{"compound": "SOF₇B", "space_group": "P3m1", "method": "rev-vdW-DF2", "volume [Å³/atom]": 18.9}
{"compound": "W₄Si₃O₁₆", "space_group": "P4̄", "method": "r2SCAN+U", "remark": "the magnetic order is undecided", "net magnetic moment [μB/atom]": 0.17}
{"compound": "YGe₄", "space_group": "Cmmm", "method": "r²SCAN", "ratio of the second-greatest to the greatest of the three principal plasma energies": 0.97, "share of sunlight that a flat surface absorbs [%]": 27, "transmittance of daylight through a film 10 nm thick [%]": 20, "plasmonic quality −ε1/ε2 at 633 nm": 0.75, "reflectance at 633 nm [%]": 73, "contrast of the reflectance between polarisations at 633 nm [points]": 24}
{"compound": "AlCrO3", "space_group": "R3c", "method": "r2SCAN+U", "formation energy [eV/atom]": -2.87}
{"compound": "Ti₂PbSrS₆", "space_group": "P2₁/m", "method": "r²SCAN", "volume [Å³/atom]": 21.5}
{"compound": "Sr2PaP3", "space_group": "C2/m", "method": "r2SCAN+rVV10", "static dielectric constant": 34.4}
{"compound": "Rb₂GeH₂", "space_group": "P1̄", "method": "r²SCAN", "resistivity times mean free path [10⁻¹⁶ Ω m²]": 70.3, "resistivity times mean free path, along the best axis [10⁻¹⁶ Ω m²]": 38.1, "resistivity times mean free path, along the worst axis [10⁻¹⁶ Ω m²]": 188.0, "spin polarisation of the current, negative for the minority spin [%]": 15}
{"compound": "In₁₁Co₅", "space_group": "P2/m", "method": "r²SCAN", "largest atomic moment [μB]": 1.88, "magnetisation [T]": 0.15, "size of the spin polarisation at Fermi level [%]": 74, "lead of parallel spins over the best other order [meV per magnetic atom]": 13.8}
{"compound": "SiC₄", "space_group": "Pn3̄m", "system": "temperature: 300", "method": "Boltzmann equation in r2SCAN", "mean lattice thermal conductivity at 300 K by the Boltzmann equation in r2SCAN [W/(m K)]": 4.75, "lattice thermal conductivity in its worst direction at 300 K by the Boltzmann equation in r2SCAN [W/(m K)]": 4.75, "ratio of the best direction's lattice thermal conductivity to the worst's at 300 K by the Boltzmann equation in r2SCAN": 1.00, "mean width of the phonons, as a share of their frequency, at 300 K by the Boltzmann equation in r2SCAN [%]": 5.65, "share of the lattice thermal conductivity that is tunnelling between modes at 300 K by the Boltzmann equation in r2SCAN [%]": 18.08}
{"compound": "Sr4Au2BiSb", "space_group": "P4/mmm", "method": "r2SCAN+rVV10", "net magnetic moment [μB/atom]": 0.00}
{"compound": "Os₄ReZr₅", "space_group": "P4/m", "method": "r²SCAN", "phonon-limited resistivity at 300 K [μΩ cm]": 3.6}
{"compound": "TiO₂", "space_group": "P321", "system": "(101̄0) surface", "method": "r²SCAN", "ionization energy [eV]": 7.81, "measured": "TiO2 (phase not stated): ionisation energy 7.3 eV"}